Computed values

r²SCAN gives an O atom (of a hydroxyl; neighbours In at 2.10 Å (which has 6 O), In at 2.23 Å (4 O); H at 0.974 Å; 0.97 Å from the defect) at interstitial H (charge -1; as a hydroxyl; nearest metals In at 2.6 Å, In at 2.7 Å, In at 2.9 Å, Ga at 3.1 Å and In at 3.3 Å) in amorphous InGaZnO4 of low density (5.53 g/cm³) (remark: such values missed their lab check; a learned potential made the glass; metals trap two of the electrons, and in HSE06 such forms are almost never as stable as charge +1; the sign means little, as η is near 1) a nuclear quadrupole coupling constant C_Q of ¹⁷O of -5.68 MHz and an electric field gradient asymmetry parameter of 0.98.